DFT results

[HSE06] AgSbTeO6 [Imma]: calculated lowest direct bandgap = 1.78 eV, calculated SOC-corrected band gap = 1.65 eV
[HSE06] Sr2PtO8H8 [P21/c]: calculated lowest direct bandgap = 4.72 eV, calculated SOC-corrected band gap = 4.67 eV, ρ_calc = 4.59 g/cm³, energy relative to competing phases = -10 meV per atom
[HSE06] cesium hafnium iodide [Fm-3m]: calculated lowest direct bandgap = 3.05 eV, calculated SOC-corrected band gap = 2.79 eV
[r2SCAN+rVV10] olivine-type Mg2SiS4 [Pnma], no spin: calculated lowest direct bandgap = 3.41 eV